Computed values

Task: estimate the LDA+U result for Ru4PrAs12 (Im-3, #204).
Answer: electronic DOS in a window of about ±0.4 eV centered on the Fermi energy 0.499 states/eV per atom, near-EF spin polarization -42.67 % and maximum local spin moment 0.064 μB

Q: What does HSEsol give for Pb substituting for Pt in BaPtN (P42/mmc) (1 in 8)?
A: The electronic DOS in a window of about ±0.4 eV centered on the Fermi energy is 0.313 states/eV per atom.

Task: estimate the HISS result for a Cd_Au center (next to 3 In and 6 Lu) in InAuLu (P31m, #157) (sublattice concentration 1/9).
Answer: electronic DOS in a window of about ±0.4 eV centered on the Fermi energy 0.204 states/eV per atom

Task: estimate the HSE12s result for a P_As center (4-fold site) in NiCoLaAs2 (Cmme, #67) (sublattice concentration 1/12).
Answer: electronic DOS in a window of about ±0.4 eV centered on the Fermi energy 0.347 states/eV per atom

Task: estimate the DFT (PBEsol) result for Na substituting for Sr in SrPtCu4 (P-6m2) (1 in 6).
Answer: electronic DOS in a window of about ±0.4 eV centered on the Fermi energy 0.279 states/eV per atom

Q: What does HSE06 hybrid DFT give for VNi2Si3 (R3m)?
A: The electronic DOS in a window of about ±0.4 eV centered on the Fermi energy is 0.325 states/eV per atom.

Q: What does rev-vdW-DF2 give for TiPd14Sn (P4/mmm)?
A: The electronic DOS in a window of about ±0.4 eV centered on the Fermi energy is 1.021 states/eV per atom.

Q: What does DFT-LDA give for CuAgYLa (F-43m, #216)?
A: The electronic DOS in a window of about ±0.4 eV centered on the Fermi energy is 0.968 states/eV per atom.

Q: What does DFT (PBEsol) give for a Cd_Cu center (next to 3 Ag, 3 Co and 6 Cu) in CuAg2Co (P3m1, #156) (with 8.33% cadmium) (remark: doubtful: the cells may differ in a second way, such as a distortion that only some of them made, so their differences needn't come from the stated change)?
A: The electronic DOS in a window of about ±0.4 eV centered on the Fermi energy is 0.610 states/eV per atom, the near-EF spin polarization is -46.79 % and the total spin moment per cell is 20.75 μB.

Q: What does HSE06 hybrid DFT give for a neutral Mo vacancy (next to 8 Nb) in Nb4Mo5 (P-3m1) (36-atom cell)?
A: The electronic DOS in a window of about ±0.4 eV centered on the Fermi energy is 0.510 states/eV per atom.

Q: What does DFT-LDA give for NiCo3TaZr (R3m, #160) (remark: doubtful: the average over energy may be far from the value at the Fermi level itself, and can even change the other way)?
A: The electronic DOS in a window of about ±0.4 eV centered on the Fermi energy is 1.288 states/eV per atom.

Task: estimate the BEEF-vdW result for a V_O^0 center (2-fold site) in Mn2K3O8 (R-3m, #166) (26-atom supercell).
Answer: electronic DOS in a window of about ±0.4 eV centered on the Fermi energy 0.461 states/eV per atom, near-EF spin polarization 73.73 %, total spin moment per cell 4 μB and maximum local spin moment 1.991 μB

Q: What does HSE03 give for Cd substituting for Al (7-fold site) in SrZn2Al5 (Immm) (1 in 20)?
A: The electronic DOS in a window of about ±0.4 eV centered on the Fermi energy is 0.238 states/eV per atom.

Task: estimate the DFT (PBEsol) result for Co8Ti (I4/mmm, #139).
Answer: electronic DOS in a window of about ±0.4 eV centered on the Fermi energy 1.156 states/eV per atom, near-EF spin polarization -52.77 % and maximum local spin moment 1.375 μB

Q: What does WC give for D019 Co3W?
A: The electronic DOS in a window of about ±0.4 eV centered on the Fermi energy is 0.898 states/eV per atom, the near-EF spin polarization is -2.76 % and the maximum local spin moment is 0.239 μB.

Task: estimate the HSE06 hybrid DFT result for a neutral Ca vacancy (next to 12 Au and 4 Sn) in Ca3Au8Sn3 (P-1) (28-atom cell).
Answer: electronic DOS in a window of about ±0.4 eV centered on the Fermi energy 0.331 states/eV per atom